First-principles data

| crystal | system | theory | remark | result |
|---|---|---|---|---|
| aqueous oxidation of the Ge-H bond of GeH2(GeH3)-H (a cluster model of germanium) by H2O2 with F⁻ | 3 more explicit waters, c(etchant) = 1 mol/L, etchant preassembled, oxidation in one step | ωB97M-V/SMD//B3LYP-D4 | this method missed its lab check | ΔE_elec of the reactant complex vs. separated reactants -20.0 kJ/mol; E_elec(PC) rel. to isolated reactants -396.7 kJ/mol |
| aqueous-phase scission of the silicon–oxygen bond in Si(OH)₂F-OSi(OH)₃ (a molecular model for SiO₂) by the HF₂⁻ ion | microsolvated by 4 extra waters, 1 mol/L etchant, associative route | ωB97M-V/SMD//B3LYP-D4 | this method missed its lab check | ΔE_elec of the reactant complex vs. separated reactants -83.2 kJ/mol; ΔE_elec of TS1 (Si–F formation, H transfer) vs. separated reactants -57.6 kJ/mol; ΔE_elec of the intermediate (adduct) vs. separated reactants -81.7 kJ/mol; E_elec(PC) rel. to isolated reactants -104.9 kJ/mol |
| the aqueous oxidation of the Cd-Se bond of Cd(OH)(H2O)2-SeH (a cluster model of CdSe) by Br2 | 3 further explicit waters, etchant at 1 mol/L, multistep oxidation | ωB97M-V/SMD//B3LYP-D4 | this method missed its lab check; includes the metal's uptake of water; the metal may hold too few waters | ΔE_elec of the reactant complex vs. separated reactants -74.3 kJ/mol; electronic energy of the second intermediate relative to the separated reactants (with the bond whole and no new group other than water on the metal after the oxidant has split) -165.2 kJ/mol; electronic energy of the third intermediate relative to the separated reactants (with the bond whole and no new group other than water on the metal after the oxidant has split) -176.2 kJ/mol; electronic energy of the fourth transition state relative to the separated reactants (Cd-Br forms) -174.9 kJ/mol; electronic energy of the fourth intermediate relative to the separated reactants (with the bond whole and a new group other than water on the metal after the oxidant has split) -193.3 kJ/mol; E_elec(PC) rel. to isolated reactants -248.8 kJ/mol |
| aqueous cleavage of the Ge-H bond of Ge(GeH3)3-H (a cluster model of germanium) by acid hydrolysis with H3O⁺ | reactants plus 3 explicit H2O, etchant conc. 1 M, direct non-adduct route | ωB97M-V/SMD//B3LYP-D4 | this method missed its lab check | ΔE_elec of the reactant complex vs. separated reactants -27.8 kJ/mol; ΔE(TS) from separated reactants, Ge–O formation, Ge–H cleavage, 2 H transfers 86.5 kJ/mol; E_elec(PC) rel. to isolated reactants -13.1 kJ/mol |
| aqueous-phase scission of the silicon–nitrogen bond in Si(CH₃)(OH)₂-NHSiH₃ (a molecular model for SiCN) by the H₂PO₄⁻ ion | microsolvated by 3 extra waters, 1 mol/L etchant, associative route | ωB97M-V/SMD//B3LYP-D4 | this method missed its lab check | ΔE_elec of the reactant complex vs. separated reactants -57.0 kJ/mol; electronic energy of the first saddle point (Si–O bond formation) measured from the separated reactants -14.1 kJ/mol; ΔE_elec of the intermediate (adduct) vs. separated reactants -58.7 kJ/mol; second-step (Si–N bond scission) transition-state electronic energy relative to the reactants at infinite separation -56.2 kJ/mol; E_elec(PC) rel. to isolated reactants -83.8 kJ/mol |
| attack of F⁻(aq) that cleaves the Ti–O linkage in TiF₃–OSi(OH)₃ (a molecular model of titanium silicate) | plus 3 explicit H2O, etchant conc. 1 M, route beginning with attachment of the incoming group to the metal | ωB97M-V/SMD//B3LYP-D4 | this method missed its lab check; includes the metal's uptake of water; the metal may hold too few waters; forms with a further bridge, which can be much lower, were left out | ΔE_elec of the reactant complex vs. separated reactants -146.2 kJ/mol; electronic energy ΔE of transition state 1 (2 hydrogen transfers and Ti–F bond formation) referenced to the free reactants -95.6 kJ/mol; ΔEel of the intermediate vs. separated reactants (scissile bond intact, new non-aqua ligand on the metal) -138.5 kJ/mol; E_elec(PC) rel. to isolated reactants -142.4 kJ/mol |
| wet etching of the Si-N bond of SiF₂-NH in ring cluster SiF₂NH(SiH₂NH) (silicon nitride model) by water | model with 3 extra explicit waters, reacting associatively in pure water | ωB97M-V/SMD//B3LYP-D4 | this method missed its lab check | ΔE_elec of the reactant complex vs. separated reactants -19.6 kJ/mol; electronic energy of the first saddle point (Si–O bond formation) measured from the separated reactants -20.1 kJ/mol; ΔEel (separated reactants → INT1 adduct) -25.6 kJ/mol; relative electronic energy of TS2 (3 H transfers, separated reactants as zero) -16.0 kJ/mol; ΔE_elec of INT2 (adduct) vs. separated reactants -125.5 kJ/mol; third-step (Si–N bond scission) transition-state electronic energy relative to the reactants at infinite separation -121.3 kJ/mol |
| the aqueous cleavage of the Si-O bond of Si(OH)F2-OSi(OH)3 (a cluster model of SiO2) by HF with H3PO4 | 3 further explicit waters, etchant at 1 mol/L, its parts already together, associative path | ωB97M-V/SMD//B3LYP-D4 | this method missed its lab check | ΔE_elec of the reactant complex vs. separated reactants -55.7 kJ/mol; ΔE_elec of TS1 (Si–F formation, H transfer) vs. separated reactants -38.2 kJ/mol; ΔEel (separated reactants → INT1 adduct) -77.9 kJ/mol; electronic energy of the second saddle point (H transfer) relative to the separated-reactant asymptote -42.8 kJ/mol; ΔE_elec of INT2 (adduct) vs. separated reactants -45.3 kJ/mol; third-step (Si–O bond scission) transition-state electronic energy relative to the reactants at infinite separation -43.2 kJ/mol |
| Si–O bond cleavage in the silicon oxynitride cluster model Si(NH₂)₃-OSiH₃ by H₂PO₄⁻ in aqueous solution | microsolvated by 3 extra waters, 1 mol/L etchant, associative route | ωB97M-V/SMD//B3LYP-D4 | this method missed its lab check | ΔE_elec of the reactant complex vs. separated reactants -48.6 kJ/mol; ΔE_elec of TS1 (Si–O formation, H transfer) vs. separated reactants -29.3 kJ/mol; ΔEel (separated reactants → INT1 adduct) -85.5 kJ/mol; electronic energy of the second saddle point (H transfer) relative to the separated-reactant asymptote -74.9 kJ/mol; ΔE_elec of INT2 (adduct) vs. separated reactants -107.9 kJ/mol; electronic energy change from the separated reactants to transition state 3 (hydrogen transfer) -68.3 kJ/mol |
| breaking of the Zr-O bond in a cluster model of ZrO₂, Zr(OH)₃-OZr(OH)₃, on reaction with HF in the aqueous phase | plus 4 explicit H2O, etchant conc. 1 M, route beginning with attachment of the incoming group to the metal | ωB97M-V/SMD//B3LYP-D4 | this method missed its lab check; includes the metal's uptake of water; the metal may hold too few waters; forms with a further bridge, which can be much lower, were left out | ΔE_elec of the reactant complex vs. separated reactants -166.4 kJ/mol; electronic energy of the first saddle point (Zr–F bond formation) measured from the separated reactants -148.6 kJ/mol; electronic energy ΔE of intermediate 1 (bond unbroken, new ligand other than H₂O on the metal centre) with respect to the free reactants -212.0 kJ/mol; relative electronic energy of TS2 (2 H transfers, separated reactants as zero) -161.1 kJ/mol; relative electronic energy of intermediate 2 with the bond uncleaved and a new ligand other than water at the metal center (separated reactants = 0) -217.1 kJ/mol; E(TS3) − E(separated reactants) for the step with 2 H transfers -151.4 kJ/mol |
| breaking of the In-O bond in a cluster model of In₂O₃, In(OH)₂(H₂O)-OIn(OH)₂(H₂O), on reaction with Cl⁻ in the aqueous phase | plus 3 explicit H2O, etchant conc. 1 M, route beginning with attachment of the incoming group to the metal | ωB97M-V/SMD//B3LYP-D4 | this method missed its lab check; includes the metal's uptake of water; the metal may hold too few waters; forms with a further bridge, which can be much lower, were left out | ΔE_elec of the reactant complex vs. separated reactants -112.3 kJ/mol; electronic energy of the first saddle point (In–Cl bond formation) measured from the separated reactants -104.4 kJ/mol; second-step (In–O bond scission) transition-state electronic energy relative to the reactants at infinite separation -92.4 kJ/mol |
| the aqueous cleavage of the Si-O bond of Si(OH)3-OH by HF2⁻ | 2 further explicit waters, etchant at 1 mol/L, associative path | ωB97M-V/SMD//B3LYP-D4 | this method missed its lab check | ΔE_elec of the reactant complex vs. separated reactants -52.1 kJ/mol; electronic energy of the first saddle point (Si–F bond formation) measured from the separated reactants -16.4 kJ/mol; ΔE_elec of the intermediate (adduct) vs. separated reactants -38.1 kJ/mol; electronic energy of TS2 (Si-O bond cleavage and H transfer) relative to the separated reactants -30.6 kJ/mol; E_elec(PC) rel. to isolated reactants -68.4 kJ/mol |
| reaction of H₃O⁺(aq) with the GaN model cluster Ga(OH)₂(H₂O)-NH₂ that hydrolyzes the Ga–N bond | 1 M etchant, +3 explicit H2O, hydrolytic cleavage | ωB97M-V/SMD//B3LYP-D4 | this method missed its lab check; includes the metal's uptake of water; the metal may hold too few waters | ΔE_elec of the reactant complex vs. separated reactants -76.8 kJ/mol |
| reaction of H₃O⁺(aq) with the TiO₂ model cluster Ti(OH)F₂-OTi(OH)₃ that hydrolyzes the Ti–O bond | 1 M etchant, +3 explicit H2O, hydrolytic cleavage | ωB97M-V/SMD//B3LYP-D4 | this method missed its lab check; includes the metal's uptake of water; the metal may hold too few waters; forms with a further bridge, which can be much lower, were left out | ΔE_elec of the reactant complex vs. separated reactants -122.1 kJ/mol; electronic activation energy ΔE‡ for breaking the Ti–O bond, referenced to infinitely separated reactants -60.9 kJ/mol; E_elec(PC) rel. to isolated reactants -77.9 kJ/mol |
| the aqueous oxidation of the Si-P bond of Si(OH)3-PH2 (a cluster model of phosphorus-doped silicon) by peracetic acid | 3 further explicit waters, etchant at 1 mol/L, multistep oxidation | ωB97M-V/SMD//B3LYP-D4 | this method missed its lab check | ΔE_elec of the reactant complex vs. separated reactants -42.1 kJ/mol; electronic energy of the first transition state relative to the separated reactants (P-O forms, O-O breaks and H transfer) 32.0 kJ/mol; electronic energy of the first intermediate relative to the separated reactants (with the bond whole after the oxidant has split) -372.6 kJ/mol; ΔE‡_elec (separated reactants → TS2, Si–O bond formation) -356.9 kJ/mol; electronic energy of the second intermediate relative to the separated reactants (adduct after the oxidant has split) -369.7 kJ/mol; electronic energy of the third transition state relative to the separated reactants, Si-P breaks and 4 H transfers -358.4 kJ/mol |
| the aqueous oxidation of the Ge-Ge bond of GeH2(GeH3)-GeH3 (a cluster model of germanium) by H2O2 | 1 further explicit water, etchant at 1 mol/L, one-step oxidation | ωB97M-V/SMD//B3LYP-D4 | this method missed its lab check | ΔE_elec of the reactant complex vs. separated reactants -21.2 kJ/mol; electronic energy of the transition state relative to the separated reactants (2 Ge-O bonds form, Ge-Ge breaks and O-O breaks) 132.7 kJ/mol; E_elec(PC) rel. to isolated reactants -375.1 kJ/mol |